DFT results

When monoclinic TaSbAs (No. 12) is calculated with DFT-r2SCAN, the net magnetic moment μ is 0.0 μB/atom.
When monoclinic La₂In₃N₅ (No. 8) is calculated with DFT-r2SCAN, the net magnetic moment μ is 0.0 μB/atom.
We ran DFT-r2SCAN on Rb3Cu2Cl9 (R-3c) and found that its net magnetic moment μ is 0.0 μB/atom.
When rhombohedral CaPd₆TiSe₂S₆ (No. 148) is calculated with DFT-r2SCAN, the net magnetic moment μ is 0.0 μB/atom.
When trigonal NbFe₂C₂ (No. 164) is calculated with DFT-r2SCAN, the net magnetic moment μ is 0.0 μB/atom.
When rhombohedral ScHf₂ZrTaC₅ (No. 160) is calculated with DFT-r2SCAN, the net magnetic moment μ is 0.0 μB/atom.
When orthorhombic Co₂Pd₂GaAs (No. 38) is calculated with DFT-r2SCAN, the net magnetic moment μ is 0.0 μB/atom.
We ran DFT-r2SCAN on rhombohedral Ba₂Ag₄O₃ (No. 166) (remark: the magnetic order is undecided) and found that its net magnetic moment μ is 0.1 μB/atom.
We ran DFT-r2SCAN on orthorhombic TaRh₃Ge (No. 65) and found that its net magnetic moment μ is 0.0 μB/atom.
When tetragonal PaMn₂Al₂ (No. 139) is calculated with DFT-r2SCAN, the net magnetic moment μ is 0.0 μB/atom.
We ran r²SCAN+rVV10 on trigonal NiSi₂Sb (No. 156) and found that its net magnetic moment μ is 0.0 μB/atom.
When La3MoO6 (P-1) is calculated with DFT-r2SCAN, the net magnetic moment μ is 0.0 μB/atom.
We ran r²SCAN+rVV10 on tetragonal YZrMn₂C₂ (No. 115) and found that its net magnetic moment μ is 0.0 μB/atom.
When Sr2MgAlN3 (P-1) is calculated with DFT-r2SCAN, the net magnetic moment μ is 0.0 μB/atom.
When Ti3W4B8 (P42mc) is calculated with DFT-r2SCAN, the net magnetic moment μ is 0.0 μB/atom.
We ran DFT-r2SCAN on cubic Ti₃Cu₂Al (No. 227) and found that its net magnetic moment μ is 0.5 μB/atom.
We ran r²SCAN+rVV10 on trigonal ScSiBi₄ (No. 147) and found that its net magnetic moment μ is 0.0 μB/atom.
We ran DFT-r2SCAN on hexagonal TaNb₃N₄ (No. 187) and found that its net magnetic moment μ is 0.0 μB/atom.
When triclinic VMo₂O₅ (No. 2) is calculated with r²SCAN+U, the net magnetic moment μ is 0.0 μB/atom.
When orthorhombic PtSc₂ZrO₆ (No. 65) is calculated with DFT-r2SCAN, the net magnetic moment μ is 0.0 μB/atom.
We ran DFT-r2SCAN on Ac2MgIn (Fm-3m) and found that its net magnetic moment μ is 0.0 μB/atom.
When cubic HgGa₆GeAs₈ (No. 216) is calculated with r²SCAN+rVV10, the net magnetic moment μ is 0.0 μB/atom.
When monoclinic BiPtAlSe₄ (No. 8) is calculated with r²SCAN+rVV10, the net magnetic moment μ is 0.0 μB/atom.
We ran DFT-r2SCAN on tetragonal Fe₂CuBe₂Al (No. 123) and found that its net magnetic moment μ is 0.0 μB/atom.